Simulation summary

Ag6Zn5Al (Cmmm); r²SCAN; absorption cross section per particle volume (C_abs/V) for a small sphere immersed in water, 400 to 700 nm 18 μm²/μm³; absorption cross section per particle volume (C_abs/V) for a small sphere immersed in water, 700 to 1350 nm 1.6 μm²/μm³
Rh8Ir2Pt (C2/m); r²SCAN; volume 13.9 A^3/atom
ThZnPN (R-3m); r²SCAN; me* 0.69 m_e
ScGa (Pm-3m); r²SCAN; unscreened Drude plasma frequency ħω_p 3.81 eV; lowest plasmon energy 14.36 eV; −ε1/ε2 at 633 nm 0.05; αs (opaque sample) 42 %; visible light transmission (VLT) through a 10 nm film 18 %; mean interband ε″ (800–2500 nm) 28
BiCrTeO6 (P-31c); r²SCAN+U; pressure derivative of the band gap 13.5 meV/GPa; computed hydrostatic deformation potential of the gap (dE_g/dlnV) -1.98 eV; computed derivative of the smallest direct gap with respect to ln V -2.12 eV; d ln M/d ln V 0.12; bulk modulus (K) 147 GPa
Cs2NaAmF6 (Fm-3m); r²SCAN; magnitude of the spin contribution to the americium magnetic moment in the presence of SOC 5.19 μB; net spin magnetic moment including spin–orbit interaction 5.83 μB per formula unit
Zr2TaNbGe2 (Immm); r²SCAN; (ρλ)_max (worst transport axis) 21.1 ×10⁻¹⁶ Ω m²
La6Si11 (P21/c); r²SCAN; average La Bader charge 1.42 e; average Si Bader charge -0.78 e